DFT results

| Compound | Space group | Theory | E_form [eV/atom] |
|---|---|---|---|
| PtAgCuAl | Pmmm, #47 | WC | -0.38 |